Computed values

Mg₂Au₃Bi [P4/mmm], Ge at the Bi position, substitution level 1/4; DFT (PBEsol); N(E) within ~0.4 eV of EF: 0.376 states/eV per atom
Ni₆SiSb [P4/mmm], Bi at the Si position, substitution level 1/4; optB86b-vdW; N(E) within ~0.4 eV of EF: 0.678 states/eV per atom
SrGe₂I₆ [C2/m], atomically thin sheet, 2-layer; HSE06 hybrid DFT; calculated band gap Eg: 3.03 eV
ErPt [Pnma]; DFT (PBEsol); magnetization M: 1.30 Bohr magnetons per atom
NaYTl2Cl6 [R-3], (11-20) surface, 3.8 Å film; HSE06 hybrid DFT; conduction band minimum below the vacuum level: 3.02 eV
BaPtPd₂Ga₄ [R3̄m], Al at the Ga position (13-fold site), substitution level 1/16; HSE06 hybrid DFT; N(E) within ~0.4 eV of EF: 0.303 states/eV per atom
chromium nitride [P6₃/mmc], (112̄0) slab, 4.0 Å slab; DFT-LDA; N(E) within ~0.2 eV of EF: 0.761 states/eV per atom
CoAg₃Cu₂ [P3m1]; DFT (PBEsol); minimum optical phonon frequency ω_min at the Γ point (imaginary modes negative): 44.68 cm⁻¹